First-principles data

| crystal | symmetry | case | method | result |
|---|---|---|---|---|
| Sr2GaTaO6 | I4/m | at 300 K | DFT-r2SCAN | lattice thermal conductivity κL of an individual 100 nm crystallite along the a axis 3.0 W m-1 K-1; lattice contribution to the thermal conductivity along b within one grain of size 100 nm 3.0 W m-1 K-1; κL along c in a single 100 nm grain 3.8 W m-1 K-1 |
| Cs2B12Cl12 (cesium dodecachlorododecaborate) | R-3, #148 | T/K = 300 | DFT-r2SCAN | lattice thermal conductivity κL of an individual 100 nm crystallite along the a axis 0.19 W m-1 K-1; lattice contribution to the thermal conductivity along b within one grain of size 100 nm 0.19 W m-1 K-1; κL along c in a single 100 nm grain 0.13 W m-1 K-1 |
| SrB12H12 (strontium dodecahydro-closo-dodecaborate) | P31c, #159 | T/K = 600 | DFT-r2SCAN | lattice thermal conductivity κL of an individual 100 nm crystallite along the a axis 0.78 W m-1 K-1; lattice contribution to the thermal conductivity along b within one grain of size 100 nm 0.78 W m-1 K-1; κL along c in a single 100 nm grain 0.94 W m-1 K-1 |
| Tb2Co(SO4)2(TeO3)2 | P-1 | at 300 K | r²SCAN+U | lattice thermal conductivity κL of an individual 100 nm crystallite along the a axis 2.3 W m-1 K-1; lattice contribution to the thermal conductivity along b within one grain of size 100 nm 1.5 W m-1 K-1; κL along c in a single 100 nm grain 1.5 W m-1 K-1 |
| NaBC4O8 (sodium bis(oxalato)borate) | Cmcm, #63 | T/K = 300 | DFT-r2SCAN | lattice thermal conductivity κL of an individual 100 nm crystallite along the a axis 1.1 W m-1 K-1; κL along c in a single 100 nm grain 1.3 W m-1 K-1 |
| cobaltkieserite (CoSO4·H2O) | - | T/K = 300 | r²SCAN+U | lattice thermal conductivity κL of an individual 100 nm crystallite along the a axis 4.2 W m-1 K-1; lattice contribution to the thermal conductivity along b within one grain of size 100 nm 3.3 W m-1 K-1; κL along c in a single 100 nm grain 3.3 W m-1 K-1 |
| KZn(CO3)F | P-6c2 | at 300 K | DFT-r2SCAN | κL along c in a single 100 nm grain 2.1 W m-1 K-1 |
| tetragonal strontium magnesium molybdate | - | T/K = 300 | DFT-r2SCAN | lattice thermal conductivity κL of an individual 100 nm crystallite along the a axis 1.9 W m-1 K-1; lattice contribution to the thermal conductivity along b within one grain of size 100 nm 1.9 W m-1 K-1; κL along c in a single 100 nm grain 2.2 W m-1 K-1 |
| Cs3B6H12Se4Br | P63mc | at 300 K | DFT-r2SCAN | lattice thermal conductivity κL of an individual 100 nm crystallite along the a axis 0.33 W m-1 K-1; lattice contribution to the thermal conductivity along b within one grain of size 100 nm 0.33 W m-1 K-1; κL along c in a single 100 nm grain 0.47 W m-1 K-1 |
| Ti2O(PO4)2 | P-1 | at 600 K | DFT-r2SCAN | lattice thermal conductivity κL of an individual 100 nm crystallite along the a axis 2.0 W m-1 K-1; lattice contribution to the thermal conductivity along b within one grain of size 100 nm 1.6 W m-1 K-1; κL along c in a single 100 nm grain 2.1 W m-1 K-1 |
| Mg(OH)F (magnesium hydroxyfluoride) | Pnma, #62 | T/K = 300 | DFT-r2SCAN | lattice thermal conductivity κL of an individual 100 nm crystallite along the a axis 7.2 W m-1 K-1; lattice contribution to the thermal conductivity along b within one grain of size 100 nm 16 W m-1 K-1; κL along c in a single 100 nm grain 5.4 W m-1 K-1 |